Hf6RuBe22 in Fm-3m by r²SCAN -> mass density 7.17 g/cm³, cohesive energy Ec 4.66 eV/atom, N(EF) 0.44 per eV per atom
Ni6Be2H3 in P4/mmm by r²SCAN -> mass density 7.51 g/cm³, decomposition energy ΔEd (compound minus competing phases) 8 meV atom⁻¹, cohesive energy Ec 4.03 eV/atom, N(EF) 0.40 per eV per atom